Simulation summary

DFT-LDA run on LiRhF4 (Cmmm, no. 65) finished: lowest ω_opt(Γ) (< 0 if imaginary) = 11.23 cm^-1